DFT results

Crystal, Space group, Case, Method, Result
ZnBaTe2O7, "Ama2, No. 40", "C replacing O, 4b (0.25, 0.48, 0.97)", HSE, (4+/3+) CTL above the VBM 1.29 eV; (4+/3+) CTL below the CBM 2.28 eV; (3+/2+) CTL above the VBM 1.34 eV; (3+/2+) CTL below the CBM 2.23 eV; (2+/0) CTL above the VBM 2.11 eV; (2+/0) CTL below the CBM 1.46 eV
MoW2Se6, "P-6m2, No. 187", "F replacing Se, Wyckoff site 2g, x = 0, y = 0, z = 0.08", HSE, (+/0) CTL above the VBM 0.54 eV; donor ionization energy (+/0) 0.99 eV; acceptor ionization energy (0/−) 1.53 eV; (0/−) CTL below the CBM 0.01 eV